Computed values

| crystal | space group | case | theory | remark | result | measured |
|---|---|---|---|---|---|---|
| titanic chloride | No. 13 | - | optB88-vdW | doubtful | harmonic average of the effective mass of holes over crystal directions 2.336 mₑ | - |
| InBN$_2$ | No. 156 | - | DFT-PBEsol | - | harmonic average of the effective mass of holes over crystal directions 0.379 mₑ | - |
| Li9P2N | R-3m | -3% biaxial strain in the (10-10) plane | DFT-PBEsol | - | harmonic average of the effective mass of holes over crystal directions 0.975 mₑ; strain energy 9.189 meV atom⁻¹; mean biaxial stress (tension positive) -3.224 GPa | - |
| TiSiC2 | P3m1 | -0.75% biaxial strain in the (0001) plane | DFT-PBEsol | - | harmonic average of the effective mass of holes over crystal directions 0.348 mₑ; strain energy 1.202 meV atom⁻¹; mean biaxial stress (tension positive) -2.220 GPa | - |
| Sr2ZrTiO6 | Amm2 | - | LDA+U | - | harmonic average of the effective mass of holes over crystal directions 1.727 mₑ | - |
| ZrC | P63mc | -3% biaxial strain in the (0001) plane, other dimensions held | DFT-PBEsol | - | harmonic average of the effective mass of holes over crystal directions 1.003 mₑ; strain energy 35.61 meV atom⁻¹; mean biaxial stress (tension positive) -12.48 GPa | - |
| M'-lutetium orthotantalate | No. 13 | +1.5% uniaxial strain along [010], other dimensions held | AM05 | - | harmonic average of the effective mass of holes over crystal directions 1.775 mₑ | - |
| Ba$_3$SnTi$_2$O$_9$ | No. 123 | +0.8% uniaxial strain along [001] | DFT-PBE | - | harmonic average of the effective mass of holes over crystal directions 1.276 mₑ; strain energy 0.532 meV atom⁻¹; tension-positive uniaxial stress 1.692 GPa | - |
| K$_3$MoBr$_6$ | No. 225 | - | PW91 | - | harmonic average of the effective mass of holes over crystal directions 2.366 mₑ; maximum local spin moment 2.343 μ_B | - |
| defect chalcopyrite HgGa2S4 | I-4 | - | DFT-PBEsol | - | harmonic average of the effective mass of holes over crystal directions 0.377 mₑ | - |
| ordered Mg$_{0.625}$Zn$_{0.375}$S$_{0.875}$Se$_{0.125}$ | No. 156 | - | DFT-PBE | - | harmonic average of the effective mass of holes over crystal directions 0.707 mₑ | - |
| titanium orthosilicate | No. 65 | - | DFT-PBEsol | - | harmonic average of the effective mass of holes over crystal directions 1.778 mₑ; G$_H$ 149.7 GPa; isotropic Young's modulus in the Voigt–Reuss–Hill (VRH) scheme 375.9 GPa; isotropic Poisson ratio (VRH) 0.256; polycrystalline longitudinal elastic wave velocity v$_l$ 10.36 km s⁻¹ | - |
| ordered In$_{0.5}$Al$_{0.5}$N | No. 156 | on the lattice of GaAlN2 | optB86b-vdW | - | harmonic average of the effective mass of holes over crystal directions 0.606 mₑ | - |
| Mg$_3$Al$_2$N$_4$ | No. 15 | -1.2% uniaxial strain along [100] | DFT (LDA) | doubtful | harmonic average of the effective mass of holes over crystal directions 0.831 mₑ | - |
| tetragonal BiOBr | P4/nmm | +2.4% biaxial strain in the (001) plane | DFT (LDA) | - | harmonic average of the effective mass of holes over crystal directions 1.314 mₑ | - |
| ordered MoS$_{1.25}$Se$_{0.25}$Te$_{0.5}$ | No. 8 | - | rev-vdW-DF2 | doubtful | harmonic average of the effective mass of holes over crystal directions 1.378 mₑ | - |
| ordered Sn$_{1.5}$Ge$_{0.5}$SiN$_4$ | No. 6 | +1% biaxial strain in the (001) plane | DFT-PBEsol | doubtful | harmonic average of the effective mass of holes over crystal directions 3.479 mₑ | - |
| Cd2MnTe3 | Cm | +1% uniaxial strain along [010] | DFT (LDA) | doubtful | harmonic average of the effective mass of holes over crystal directions 0.290 mₑ | - |
| La$_2$YScO$_6$ | No. 156 | - | DFT-PBEsol | doubtful | harmonic average of the effective mass of holes over crystal directions 3.863 mₑ | - |
| SnBiSbS$_4$ | No. 160 | - | rVV10 | doubtful | harmonic average of the effective mass of holes over crystal directions 0.328 mₑ | - |
| aluminum orthophosphate | No. 82 | -2.25% biaxial strain in the (001) plane | DFT-r2SCAN | doubtful | harmonic average of the effective mass of holes over crystal directions 5.835 mₑ | - |
| ZnSiO3 | Ibam | - | DFT-PBEsol | - | harmonic average of the effective mass of holes over crystal directions 1.577 mₑ | - |
| Sc$_5$InN$_6$ | No. 10 | +0.8% biaxial strain in the (001) plane | DFT-r2SCAN | - | harmonic average of the effective mass of holes over crystal directions 0.483 mₑ; strain energy 2.234 meV atom⁻¹; mean biaxial stress (tension positive) 3.804 GPa | - |
| LiLaV$_2$O$_7$ | No. 119 | on the lattice of LiLaNb2O7 | DFT-PBEsol | doubtful: the gap is so narrow that the bands may be inverted | harmonic average of the effective mass of holes over crystal directions 1.786 mₑ | - |
| AlSb | F-43m | +2% biaxial strain in the (001) plane | DFT-r2SCAN | - | harmonic average of the effective mass of holes over crystal directions 0.186 mₑ; strain energy 6.192 meV atom⁻¹; mean biaxial stress (tension positive) 1.659 GPa | unstrained AlSb (zincblende, F-43m): hole mass 0.4 m_e (300 K) |
| InScSe$_3$ | No. 194 | - | DFT-PBE | doubtful: the gap is so narrow that the bands may be inverted | harmonic average of the effective mass of holes over crystal directions 0.067 mₑ | - |
| ordered Na$_{3.5}$Li$_{0.5}$B$_2$O$_5$ | No. 1 | - | DFT-PBE | doubtful | harmonic average of the effective mass of holes over crystal directions 6.726 mₑ | - |
| ZrGeSi2O8 | Cmm2 | - | DFT-PBE | - | harmonic average of the effective mass of holes over crystal directions 1.774 mₑ | - |
| beta-disodium disulfide | - | at 4 GPa | DFT-r2SCAN | doubtful | harmonic average of the effective mass of holes over crystal directions 0.949 mₑ | - |
| Mg2InAl3O8 | Cm | -2.4% biaxial strain in the (100) plane, other dimensions held | DFT-PBEsol | - | harmonic average of the effective mass of holes over crystal directions 3.711 mₑ; strain energy 17.99 meV atom⁻¹; mean biaxial stress (tension positive) -11.71 GPa | - |
| ordered Sn$_{0.2}$Si$_{0.8}$C | No. 82 | - | GFN1-xTB (tight binding) | - | harmonic average of the effective mass of holes over crystal directions 0.777 mₑ | - |
| Rb$_2$CaH$_2$Cl$_2$ | No. 123 | on the lattice of K2CaH2Cl2 | WC | doubtful | harmonic average of the effective mass of holes over crystal directions 1.966 mₑ | - |